DFT results

SiN2 (Pa-3), Ni substituting for N, 1 in 32; DFT-PBEsol; cell spin magnetic moment: 1 μB; largest on-site spin moment: 0.321 μB
YWN$_{3}$(100) (Ama2, no. 40), film thickness 3.7 Å; DFT-PBEsol; conduction band minimum below the vacuum level: 3.02 eV